With DFT (PBEsol), we obtain for GeO2 (germanium dioxide) (space group C222_1, No. 20) (+2% (001) biaxial strain, out-of-plane dimension fixed) (remark: doubtful) a hole effective mass (harmonic mean over directions) of 4.044 m₀.

With DFT (PBEsol), we obtain for Br5 Cl1 Cs2 Pb2 (space group Fmm2, No. 42) (-2.4% (010) biaxial strain, out-of-plane dimension fixed) a hole effective mass (harmonic mean over directions) of 0.218 m₀, a ΔE vs. the undeformed cell of 6.648 meV/atom and an avg. in-plane stress (+ = tension) of -1.233 GPa.

Calculations on SiO2 (silica) (space group P6_422, No. 181) ([1-100] axis strained by +4.5%, remaining dimensions unchanged) with r2SCAN meta-GGA (remark: doubtful) yield a hole effective mass (harmonic mean over directions) of 2.637 m₀ and a ΔE vs. the undeformed cell of 17.52 meV/atom.

Calculations on CdI2-type hafnium disulfide (+3% (0001) biaxial strain, out-of-plane dimension fixed) with DFT (PBE) yield a hole effective mass (harmonic mean over directions) of 0.746 m₀.

Calculations on MgTiO3 (magnesium titanate) (space group R3m, No. 160) with vdW-DF-cx yield a hole effective mass (harmonic mean over directions) of 1.496 m₀.

With mBJ, we obtain for C2 Ca1 K2 O6 (space group R-3m, No. 166) (biaxial ε_∥ = -3%, (0001) plane) (remark: doubtful) a hole effective mass (harmonic mean over directions) of 2.857 m₀.

Calculations on BiSeBr (space group Pnma) (on the lattice of BiSBr) with rVV10 yield a hole effective mass (harmonic mean over directions) of 0.511 m₀.

Calculations on a two-dimensional (2D) nanosheet of ordered W0.5Mo0.5Te2 with PBE+rVV10L yield a hole effective mass (harmonic mean over directions) of 0.536 m₀.

With DFT (PBE), we obtain for Mg2 N4 Si1 Sn1 (space group I-4, No. 82) a hole effective mass (harmonic mean over directions) of 1.061 m₀.

Calculations on YNbO4 (yttrium niobate) (space group P-4m2, No. 115) with DFT (PBEsol) (remark: doubtful) yield a hole effective mass (harmonic mean over directions) of 1.367 m₀.

Calculations on PbCl2 (lead chloride) (space group P4_2/mnm, No. 136) (at the lattice parameters of CaCl2) with WC yield a hole effective mass (harmonic mean over directions) of 0.892 m₀.

With GFN1-xTB (tight binding), we obtain for TiO2 (titanium dioxide) (space group P3_121, No. 152) (remark: doubtful) a hole effective mass (harmonic mean over directions) of 2.618 m₀. When TiO2 (anatase, I41/amd) is measured, the hole mass is 0.8 m_e (298 K).

Calculations on alpha-Si3N4 (space group P31c) (+1% biaxial strain in the (0001) plane) with DFT (PBEsol) (remark: doubtful) yield a hole effective mass (harmonic mean over directions) of 1.329 m₀.

Calculations on Pb2ScNbO6 (space group Amm2) (+1.5% uniaxial strain along [100]) with DFT (PBEsol) yield a hole effective mass (harmonic mean over directions) of 0.588 m₀, a ΔE vs. the undeformed cell of 1.542 meV/atom and an axial stress under uniaxial loading (tensile positive) of 2.572 GPa.

Calculations on ordered Hf0.5Zr0.5O2 (space group Pc, No. 7) (uniaxial strain ∥ [010]: +0.8%) with DFT (PBE) yield a hole effective mass (harmonic mean over directions) of 1.971 m₀, a ΔE vs. the undeformed cell of 0.498 meV/atom and an axial stress under uniaxial loading (tensile positive) of 2.099 GPa.

With DFT (PBEsol), we obtain for InGaAlP3 (space group C2221) a hole effective mass (harmonic mean over directions) of 0.237 m₀, a Hill shear modulus of 41.95 GPa, a Young's modulus E in the Hill approximation of 106.9 GPa, a maximum phonon frequency at Γ (simulation cell) of 418.0 cm-1 and an E − E(Imm2 ordering) of 0.555 meV/atom.

Calculations on ZnGeO2 (space group P4mm) with rev-vdW-DF2 (remark: doubtful) yield a hole effective mass (harmonic mean over directions) of 0.887 m₀.

With DFT (PBEsol), we obtain for a two-dimensional (2D) nanosheet of titanium tin sulfide (TiSn2S6) a hole effective mass (harmonic mean over directions) of 0.312 m₀.

With DFT (PBE), we obtain for HfTiS4 (space group P21/m) (remark: doubtful) a hole effective mass (harmonic mean over directions) of 0.458 m₀.

With GFN1-xTB (tight binding), we obtain for ordered Sn0.125Si0.875C (space group Cm, No. 8) (uniaxial strain ∥ [001]: -4.5%) a hole effective mass (harmonic mean over directions) of 1.234 m₀.

With r2SCAN meta-GGA, we obtain for CsPbBrCl2 (space group P4/mmm) (-2% biaxial strain in the (100) plane) a hole effective mass (harmonic mean over directions) of 0.179 m₀, a ΔE vs. the undeformed cell of 6.660 meV/atom and an avg. in-plane stress (+ = tension) of -1.356 GPa.

Calculations on ordered Mg0.5Zn0.5Se (space group R3m, No. 160) with DFT-LDA yield a hole effective mass (harmonic mean over directions) of 0.293 m₀.

Calculations on ordered Sn0.75Ge0.25O2 (space group Pmmm, No. 47) (biaxial ε_∥ = -1%, (001) plane) with DFT (PBEsol) yield a hole effective mass (harmonic mean over directions) of 1.520 m₀, a ΔE vs. the undeformed cell of 4.473 meV/atom and an avg. in-plane stress (+ = tension) of -5.861 GPa.

Calculations on pyrargyrite Ag3SbS3 (space group R3c) (-2.4% biaxial strain in the (0001) plane, other dimensions held) with PW91 (remark: doubtful: the gap is so narrow that the bands may be inverted) yield a hole effective mass (harmonic mean over directions) of 0.399 m₀.

With DFT (PBEsol), we obtain for Al1 As3 Ga3 Sb1 (space group Cm, No. 8) (uniaxial strain ∥ [001]: +1.6%) (remark: doubtful: the gap is so narrow that the bands may be inverted) a hole effective mass (harmonic mean over directions) of 0.064 m₀.

With r2SCAN meta-GGA, we obtain for cadmium mercury zinc sulfide (Cd3HgZn2S6) (space group Cm, No. 8) a hole effective mass (harmonic mean over directions) of 0.400 m₀.

Calculations on a two-dimensional (2D) nanosheet of ordered In0.75Ga0.25Te with DFT (PBE) yield a hole effective mass (harmonic mean over directions) of 2.860 m₀.

With r2SCAN meta-GGA, we obtain for scandium tantalum niobium oxide (Sc2TaNbO8) (space group I-4, No. 82) (biaxial ε_∥ = -2%, (001) plane) a hole effective mass (harmonic mean over directions) of 1.681 m₀ and an avg. in-plane stress (+ = tension) of -9.970 GPa.

Calculations on α-beryllium chloride (uniaxial strain ∥ [001]: +4.5%) with r2SCAN+D3(BJ) yield a hole effective mass (harmonic mean over directions) of 2.555 m₀, a ΔE vs. the undeformed cell of 9.506 meV/atom and an axial stress under uniaxial loading (tensile positive) of 3.361 GPa.

With GFN1-xTB (tight binding), we obtain for Ge1 Si2 (space group P3m1, No. 156) (uniaxial strain ∥ [0001]: -1%) a hole effective mass (harmonic mean over directions) of 0.270 m₀, a ΔE vs. the undeformed cell of 0.929 meV/atom and an axial stress under uniaxial loading (tensile positive) of -1.313 GPa.

With DFT (PBEsol), we obtain for strontium barium zirconium oxide (SrBaZr2O6) (space group P4/mmm, No. 123) (shear strain of +6.75% between the [001] and [100] directions) (remark: doubtful) a hole effective mass (harmonic mean over directions) of 1.191 m₀.

With DFT (PBE), we obtain for BaCaTi2O6 (space group P4/mmm) (+1.6% uniaxial strain along [110]) (remark: doubtful) a hole effective mass (harmonic mean over directions) of 1.315 m₀.